Computed values

LAK on r2SCAN geometries gives an In atom (bonded to 5 O; 3.81 Å from the defect) at an O vacancy (charge +2; the missing O was bonded to 3 In and 1 Ga; nearest metals In at 2.4 Å, In at 2.6 Å, Ga at 2.7 Å, In at 3.0 Å and Zn at 3.6 Å) in amorphous InGaZnO₄ with a low mass density of 4.75 g cm⁻³ (remark: such values missed their lab check, which had only other elements; a learned potential made the glass; the structure isn't a minimum in HSE06; includes a lasting rearrangement of the glass) a ¹¹⁵In NQCC (C_Q) of 363 MHz.
ωB97M-V//ωB97X-D3(BJ) gives gaseous CoI(CO) (name: carbonyliodocobalt) (remark: a ground state's spin is unsure) a cation relaxation energy (E_relaxed − E_neutral geometry) of -0.18 eV.
G₀W₀@r2SCAN + r2SCAN+rVV10 relaxation energies predicts that interstitial N in 2H-WS2 (P63/mmc) (remark: a lower state may be missing; not converged with the cell's size; not checked against measurements) has a (0/-) thermodynamic transition level above the valence band edge of 0.75 eV.
PBE0-D3(BJ) gives the gas-phase reaction Si(OMe)3(OCH2CF3) → Si(OMe)3 + OCH2CF3 (remark: not checked against measurements) a bond dissociation energy at 298 K (as an enthalpy) of 497.4 kJ/mol and an entropy of reaction at 298 K and 1 bar of 199 J/(mol K).
HSE06 on r2SCAN+rVV10 geometries gives an antiparallel SnSe₂ homobilayer with the stacking sequence AbC AcB (in-plane lattice strained -2% along both axes, site letters run upward, cations lowercase and anions uppercase) (remark: not checked against measurements) an average electrostatic potential at the top-layer atoms relative to the bottom-layer atoms of 10.9 mV.
HSE06 on r2SCAN geometries gives the IDB* inversion domain boundary on (101̄0) in hexagonal boron nitride (P6₃mc) (remark: not checked against measurements) a fault energy per unit area of 793 mJ/m².
r²SCAN predicts that Si3Ge (P-4m2) with P on 6.25% of the Ge sites (7.5×10²⁰ cm⁻³) (ordered alloy, periodic array of neutral dopants, at the undoped r2SCAN lattice) (remark: not checked against measurements; rough, as the carriers share unlike valleys) has an average relative change in lattice parameter for an unconstrained cell of -0.200 %, a lattice strain Δc/c₀ at zero stress of -0.137 %, a linear strain transverse to c on releasing the cell constraint of -0.232 %, a ratio of linear lattice strain to dopant concentration, ε/N of -2.65 Å^3 and a theoretical lattice-strain contribution to the doping-induced band gap change of -0.018 eV.
HSE06 on r2SCAN geometries gives a Zn atom (bonded to 5 O at 1.94 to 2.43 Å) in amorphous In-Ga-Zn-O (In:Ga:Zn = 2:1:3) (quenched, defect-free, sample ID 1) (remark: such values missed their lab check; a learned potential made the glass) a ⁶⁷Zn NMR quadrupolar coupling parameter C_Q of -19.9 MHz.
PBEsol on HSE06 geometries predicts that the fluorine–vacancy complex (FO–VZn) in wurtzite zinc monoxide (charge 0, spin 1/2, about C1 symmetry, nucleus: Zn with 4 O at 1.94 to 2.00 Å, 2.0 Å from the atom with the most spin, the higher in isotropic coupling's size of 2 such) (remark: the isotropic part lacks core polarization) has a ⁶⁷Zn isotropic hyperfine interaction A_iso of -13.7 MHz and a ⁶⁷Zn anisotropic hyperfine constant b (A∥ = a + 2b) of -2.11 MHz.
HSE06 on r2SCAN+rVV10 geometries predicts that anatase-phase TiO₂ in which 4 Ga and 4 Ta replace Ti atoms in a cell of 8 formula units (lowest-energy configuration found, zero stress) (remark: the same calculation in r2SCAN+rVV10 missed its lab check; these methods wrongly put other TiO2 phases below rutile) has a total energy referenced to the rutile polymorph of -39.7 meV per formula unit.
r2SCAN-D4/SMD//B3LYP-D4 with 12 explicit outer waters gives the reaction [Ni(H₂O)₆]²⁺ + NO₃⁻ ⇌ [Ni(NO₃)(H₂O)₅]⁺ + H₂O in aqueous solution (ligand, in any protonation state: nitrate) (remark: the same calculation in ωB97M-V/SMD missed its lab check; the method's mean absolute error on like measurements is 1.9 log units) a log₁₀ K_bind (25 °C) of 2.0.
r2SCAN+rVV10//rev-vdW-DF2 gives solid Sn(C8H21N2Si2)2 (C8H21N2Si2 has SMILES CC(=N[Si](C)(C)C)[N-][Si](C)(C)C) (molecular crystal, space group Pbcn, 4 formula units per primitive cell) (remark: the same calculation in rev-vdW-DF2 missed its lab check on differences between like compounds) a sublimation energy at 0 K without ZPE of 138.5 kJ/mol and a sublimation enthalpy at 298 K, estimated as the static lattice energy magnitude minus 2RT of 133.6 kJ/mol.
r2SCAN+rVV10 gives tetrakis(tert-butoxo)hafnium adsorbed on a full inhibitor layer of (dimethylamino)trimethylsilane (bound by SiMe3(NMe2) + H* → SiC3H9* + C2H7N; 2.8 per nm²) on amorphous SiO₂ with 4.1 OH/nm² (1.45 nm² periodic slab model) (remark: one patch of a glass that a learned potential made; the slab has a lower form) a closest H···H contact between the adsorbed molecule and the inhibitor layer of 2.26 Å, a height of the precursor Hf atom above the topmost heavy atom of the undisturbed layer of 3.2 Å and a Bader charge of the adsorbate of 0.00 e.
r2SCAN+rVV10 on rev-vdW-DF2 geometries gives an ordered monolayer of the silanetriol C11H26O4Si (O-H* + R-Si(OH)3 → O-Si(OH)2R* + H2O, R = 11-hydroxyundecyl) on β-Si₃N₄(0001) surface bearing 6.0 OH and 6.0 NH per square nanometer (grafting density 4 molecules/nm², 2 per simulation cell) (remark: not checked against measurements; the silanes aren't cross-linked) a reaction energy per molecule relative to the uncoated surface and gas-phase molecules (negative = favorable) of -1.27 eV.
RPBE//rev-vdW-DF2 predicts that the reaction Mo(N(CH3)2)(NH)* → Mo(N(CH3)2)N* + H* on Mo/N-terminated β-Mo2N(001) has a transition-state energy relative to the adsorbed reactant of 1.22 eV.
HSE06 gives Al on Ga's site next to F on N's site in wurtzite GaN (P63mc) (in its lowest form at each charge) (remark: not checked against measurements) a lowest principal value of the force dipole tensor at defect charge q = 0 (positive when it dilates the crystal) of -4.6 eV, an intermediate eigenvalue of the elastic dipole tensor in charge state 0 (positive for lattice expansion) of 5.4 eV and a maximum eigenvalue of the elastic dipole tensor P_ij for q = 0 (positive = expansive) of 13.5 eV.